| compound | space group | method | result |
|---|---|---|---|
| Mg3Ba2F10 | C2/m, no. 12 | r²SCAN | mean Bader charge (Ba) 1.74 e; mean Bader charge (Mg) 1.79 e; mean Bader charge (F) -0.88 e |
| TiVRu | Cmcm | r²SCAN | mean Bader charge (Ti) 1.16 e; mean Bader charge (V) 0.32 e; mean Bader charge (Ru) -1.48 e |
| Mg4HfPd5 | P4/mmm | r²SCAN | mean Bader charge (Mg) 1.58 e; mean Bader charge (Hf) 1.69 e; mean Bader charge (Pd) -1.60 e |
| ZnCa2Ge3 | P63/mmc, no. 194 | r²SCAN | mean Bader charge (Ca) 1.40 e; mean Bader charge (Zn) -0.13 e; mean Bader charge (Ge) -0.89 e |
| Al3Zn4AgY2 | P-4m2, no. 115 | r²SCAN | mean Bader charge (Y) 1.65 e; mean Bader charge (Ag) -0.78 e; mean Bader charge (Zn) -1.18 e; mean Bader charge (Al) 0.73 e |
| NiB | Pnma, no. 62 | r²SCAN | mean Bader charge (Ni) 0.27 e; mean Bader charge (B) -0.27 e |
| PtK4P2S8 | P-1, no. 2 | r2SCAN+rVV10 | mean Bader charge (K) 0.83 e; mean Bader charge (Pt) 0.22 e; mean Bader charge (P) 1.58 e; mean Bader charge (S) -0.84 e |
| RhBiTe | P21/c, no. 14 | r²SCAN | mean Bader charge (Bi) 0.43 e; mean Bader charge (Rh) -0.37 e; mean Bader charge (Te) -0.06 e |
| FeCuSr2O6 | P4/mmm, no. 123 | r2SCAN+U | mean Bader charge (Sr) 1.64 e; mean Bader charge (Cu) 1.39 e; mean Bader charge (Fe) 1.96 e; mean Bader charge (O) -1.10 e |
| SnAlRh4Mg2 | P4/mmm, no. 123 | r²SCAN | mean Bader charge (Mg) 1.61 e; mean Bader charge (Rh) -1.39 e; mean Bader charge (Al) 1.83 e; mean Bader charge (Sn) 0.52 e |
| ScAuTe2 | P-421m, no. 113 | r2SCAN+rVV10 | mean Bader charge (Au) -0.40 e; mean Bader charge (Sc) 1.67 e; mean Bader charge (Te) -0.63 e |
| PdCoTeO6 | P-31c, no. 163 | r2SCAN+U | mean Bader charge (Co) 1.52 e; mean Bader charge (Pd) 1.52 e; mean Bader charge (Te) 3.38 e; mean Bader charge (O) -1.07 e |
| BiGd6O12 | R-3, no. 148 | r²SCAN | mean Bader charge (Gd) 2.17 e; mean Bader charge (Bi) 2.59 e; mean Bader charge (O) -1.30 e |
| Rh2BiTe2 | P63/mmc, no. 194 | r2SCAN+rVV10 | mean Bader charge (Bi) 0.48 e; mean Bader charge (Rh) -0.35 e; mean Bader charge (Te) 0.11 e |
| Zr2Si | I4/mmm | r²SCAN | mean Bader charge (Zr) 0.99 e; mean Bader charge (Si) -1.97 e |
| C10H14Cl2F5N3Ti | C2/c | r2SCAN+rVV10 | mean Bader charge (N) -1.20 e; mean Bader charge (H) 0.10 e; mean Bader charge (Ti) 2.05 e; mean Bader charge (C) 0.48 e; mean Bader charge (Cl) -0.67 e; mean Bader charge (F) -0.68 e |